Task: estimate the PBE+D3(BJ) result for ordered W0.5Mo0.5STe [P3m1] (-3% biaxial strain in the (0001) plane, other dimensions held).
Answer: mean distance to the nearest neighbour 2.524 Å, shortest distance from S to its first shell of neighbours 2.391 Å and longest distance from S to its first shell of neighbours 2.419 Å

Q: What does PBEsol give for Tl2CS [R-3m] (on the lattice of In2CS)?
A: The mean distance to the nearest neighbour is 2.489 Å and the mean distance from the Tl site to its 3 nearest neighbours is 2.418 Å.

Q: What does PBEsol give for In2PAs [Pmm2] (+4.5% biaxial strain in the (001) plane, other dimensions held)?
A: The mean distance to the nearest neighbour is 2.660 Å, the shortest distance from P to its first shell of neighbours is 2.639 Å and the longest distance from P to its first shell of neighbours is 2.642 Å.

Task: estimate the PBEsol result for Tl3ClBr2 [P-6m2] (+2.25% shear strain between [0001] and [1-100]).
Answer: mean distance to the nearest neighbour 3.187 Å, shortest distance from Cl to its first shell of neighbours 3.133 Å and longest distance from Cl to its first shell of neighbours 3.208 Å

Q: What does PBE give for ordered In0.375Ga0.5Al0.125As [Pm] (on the lattice of In3Ga4AlP8)?
A: The mean distance to the nearest neighbour is 2.419 Å and the mean distance from the As site to its 4 nearest neighbours is 2.460 Å.

Task: estimate the PBEsol result for an isolated sheet of PbPS3.
Answer: mean distance to the nearest neighbour 2.224 Å, height between the outermost atoms 3.353 Å, lattice constant a 6.569 Å and mean distance from the S site to its first shell of neighbours 2.035 Å

Q: What does PBE+D3(BJ) give for 2H-tungsten(IV) selenide (-4.5% biaxial strain in the (0001) plane, other dimensions held)?
A: The mean distance to the nearest neighbour is 2.510 Å, the shortest distance from Se to its first shell of neighbours is 2.510 Å and the longest distance from Se to its first shell of neighbours is 2.510 Å.

Q: What does rev-vdW-DF2 give for h-boron nitride [P6_3/mmc] (+2% uniaxial strain along [11-20], other dimensions held)?
A: The mean distance to the nearest neighbour is 1.455 Å, the shortest distance from N to its first shell of neighbours is 1.455 Å and the longest distance from N to its first shell of neighbours is 1.469 Å.